Computed values

compound  system  theory  remark  piezoelectric constant e31 [C/m²]  piezoelectric constant e32 [C/m²]  piezoelectric constant e15 [C/m²]  piezoelectric constant e24 [C/m²]
polar orthorhombic ZrO2 (space group 29) with cation-site Sc at 12.5% and compensating O vacancies on 3.12% of the O sublattice  coherently strained (111) film, 0% biaxial, disorder represented by one Zr28Sc4O62 quasirandom cell, single ferroelectric domain, 1-axis long, 3-axis parallel to the fluorite-referenced polarization  r2SCAN+rVV10  not checked against measurements; the polar phase is strongly distorted  1.41  -1.65  0.09  0.90
polar orthorhombic (Pca21) ZrO2 with V on 6.25% of the cation sites and N on 3.12% of the anion sites  stress-free, one quasi-random Zr30V2O62N2 cell, single domain, axis 1 the long one and 3 along the polarization as counted from fluorite  r2SCAN meta-GGA  not checked against measurements  -2.68  -2.13  -0.49  0.75
polar Pca2₁ phase of Hf0.5Zr0.5O2 with 9.38 cat.% La and 9.38 cat.% V  no applied stress, random alloy modelled by one Hf13Zr13La3V3O64 SQS, single-domain, axis convention: 1 the longest axis, 3 parallel to P on the fluorite-referenced branch  DFT-LDA  not checked against measurements  -3.34  -2.55  -0.40  0.99